Calculated properties

When IrBi2Se5 (P-1) is calculated with r2SCAN+rVV10, the mean atomic volume is 27 Å³/atom.
When CuCdSi3As5 (P1) (element: Si) is calculated with r2SCAN, initial state alone, the site-averaged Si 2p3/2 BE (initial-state approximation) is 100.77 eV and the largest initial-state Si 2p3/2 core-level shift between any two sites is 1.35 eV.
We ran r2SCAN+rVV10 on TiPbO4 (P2/c) and found that its mean atomic volume is 12 Å³/atom.
When the (10-11) surface of TaFe2 (P63/mmc) is calculated with r2SCAN, the surface energy γ is 3.0 J m⁻².
When GaSrO (P2_1/m) is calculated with r2SCAN, the mean atomic volume is 18 Å³/atom.
We ran r2SCAN on WTiN2 (P-6m2) and found that its bulk modulus B0 is 335 GPa.
We ran r2SCAN+rVV10 on Bi4Sn2GaAg (Cm) and found that its formation energy ΔEcp relative to the most competing phases is 19 meV per atom.
When Sr3Ba2Si7 (P-62m) is calculated with r2SCAN, the theoretical density is 3.82 g/cm³, the formation energy ΔEcp relative to the most competing phases is 6 meV per atom, the E_coh per atom is 4.01 eV/atom and the density of states at the Fermi level is 0.23 per eV per atom.
We ran r2SCAN on MnVB2 (Amm2) and found that its theoretical density is 6.02 g/cm³, its formation energy ΔEcp relative to the most competing phases is 49 meV per atom, its E_coh per atom is 5.71 eV/atom and its density of states at the Fermi level is 0.31 per eV per atom.
We ran r2SCAN on Pd4V2ScSb4 (102) (I-42m) and found that its work function φ is 4.5 eV.
When GeWO5 (Pc) (NSP calculation) is calculated with r2SCAN+rVV10, the theoretical density is 6.99 g/cm³ and the E_coh per atom is 5.84 eV/atom.
We ran r2SCAN+rVV10 on GeSb2Po2Te2 (R-3m) and found that its mean atomic volume is 32 Å³/atom.